DFT results

crystal & symmetry & system & method & result \\
\hline
Nb₄Al₄Si₄C₁₁ & P3m1 & - & r2SCAN & volume 11 Å³/atom \\
Mo7Tc2Pb & Cmcm & - & PBEsol & net magnetic moment 0.0 μB/atom \\
Y₈ThC₂N₄F₆ & C2/m & - & r2SCAN & formation energy -2.6 eV/atom \\
NaMo₂(PO₄)₃ & C2 & element: O, u: Mo 1.7 & r2SCAN+U with 1.7 eV on Mo & energy of a vacancy of O in a face 3.64 eV \\
SrSn₄As₅ & I4/m & - & r2SCAN & net magnetic moment 0.0 μB/atom \\
ordered Hf₁.₅Zr₀.₅Si & Fmm2 & - & r2SCAN & shear modulus 106 GPa; Young's modulus 255 GPa \\
Sc₄Zr₉S₂₄ & C2/m & (001) slab & r2SCAN+rVV10 & surface energy 0.3 J/m2 \\
CuNi4O5 & Pnnm & - & r2SCAN+U & net magnetic moment 0.0 μB/atom \\
KLa₃Eu₂ & P3̄m1 & - & r2SCAN+rVV10 & formation energy 0.1 eV/atom \\
PaGe & Pnma & - & r2SCAN & mean energy of a set of vacancies 2.06 eV \\
CdGaSbTe & R3m & - & r2SCAN+rVV10 & density 5.72 g/cm³; cohesive energy 2.73 eV/atom \\
Ag₂PbMgS₄ & I4̄ & - & r2SCAN+rVV10 & bulk modulus 57 GPa \\
RuTaO₅ & Cc & - & r2SCAN & formation energy -2.0 eV/atom \\
BaLa5AlSnO2 & P4/mmm & - & r2SCAN+rVV10 & density 6.37 g/cm³; energy above competing phases 47 meV/atom; cohesive energy 5.19 eV/atom; states at Fermi level 0.65 per eV per atom \\
HfNb₃O₆ & R3̄ & - & PBEsol & bulk modulus 147 GPa \\
MgIn4Te4 & P-3m1 & - & r2SCAN+rVV10 & calculated band gap 0.0 eV \\